C4H8AsOPS2 [P-1] | r2SCAN+rVV10 | ratio of bulk modulus to shear modulus: 1.78 | longitudinal acoustic velocity: 3.49 km s⁻¹ | shear wave velocity: 1.98 km s⁻¹ | mean sound velocity vm: 2.20 km s⁻¹ | θD: 292 K | minimal lattice thermal conductivity (k_min): 0.83 W m⁻¹ K⁻¹
Sn2O(C4O4)·H2O [C2/m] | r2SCAN+rVV10 | ratio of bulk modulus to shear modulus: 2.27 | longitudinal acoustic velocity: 3.93 km s⁻¹ | shear wave velocity: 2.07 km s⁻¹ | mean sound velocity vm: 2.32 km s⁻¹ | θD: 299 K | minimal lattice thermal conductivity (k_min): 0.85 W m⁻¹ K⁻¹
Mn4Te3Se [P-6m2] | r²SCAN | ratio of bulk modulus to shear modulus: 2.40 | longitudinal acoustic velocity: 3.83 km s⁻¹ | shear wave velocity: 1.98 km s⁻¹ | mean sound velocity vm: 2.22 km s⁻¹ | θD: 231 K | minimal lattice thermal conductivity (k_min): 0.53 W m⁻¹ K⁻¹
intermetallic Rh3Cu [C2/m] | r²SCAN (remark: metallic, and in good metals electrons carry most of the heat) | ratio of bulk modulus to shear modulus: 2.08 | longitudinal acoustic velocity: 5.91 km s⁻¹ | shear wave velocity: 3.20 km s⁻¹ | mean sound velocity vm: 3.57 km s⁻¹ | θD: 449 K | minimal lattice thermal conductivity (k_min): 1.2 W m⁻¹ K⁻¹